First-principles data

Q: What does r2SCAN with spin-orbit coupling, self-consistent give for trigonal Bi2Cr4V3Te6 (No. 164)?
A: The magnetic anisotropy constant K (r²SCAN, self-consistent) is 0.88 MJ/m³ and the E_MCA per magnetic atom (self-consistent r2SCAN+SOC) is 0.276 meV.

Q: What does r2SCAN with spin-orbit coupling, self-consistent give for orthorhombic Mn5OsIrGa (No. 25)?
A: The magnetic anisotropy constant K (r²SCAN, self-consistent) is 11.89 MJ/m³ and the E_MCA per magnetic atom (self-consistent r2SCAN+SOC) is 1.647 meV.